According to the study of a defect (r²SCAN+rVV10, against HSE06's band edges), a substitutional lead impurity at the selenium site (Pb_Se) in Se2Si in P21/c has a defect's formation energy in mid-gap, under the growth that favours it of 1.92 eV.
According to HSE06, NdSiS3 in P21/c (remark: 4f moments left out) has a magnetic moment of 0.00 μB per atom.
According to r2SCAN, the (210) Ba6Pd surface in Pnma has a work function of 2.31 eV.
At the r2SCAN level, Au2Ti in I4/mmm shows a share of the equilibrium shape on {001} of 2.9 %.
According to PBEsol, the (021) Mg3RhSn surface in Cmcm has a surface energy of 0.99 J/m².
According to r2SCAN, Hf3InN in Pm-3m has a formation energy of -0.80 eV per atom.
According to r2SCAN, the (010) Ir2Mn surface in Cmcm has a work function of 4.96 eV.
According to r2SCAN, trigonal O2SY2 has a volume of 16.4 Å³ per atom.
According to PBEsol, O4Sc2Sr in Pnma has a bulk modulus of 153 GPa.
At the learned potential, on a structure that it relaxed and DFT didn't level, the (130) B3CoW3 surface in Cmcm shows an adsorption energy of O by a learned potential, on a structure that it relaxed and DFT didn't of -1.626 eV.
At the r²SCAN+rVV10 level, a neutral aluminum vacancy (V_Al) in AlSb in F-43m (Al-rich limit) shows a formation energy of 3.17 eV.
At the r2SCAN level, HfTi2N3 in P-3m1 shows a density of 8.55 g/cm³, an energy above competing phases of 37 meV/atom, a cohesive energy of 6.91 eV/atom and a states at Fermi level of 0.35 per eV per atom.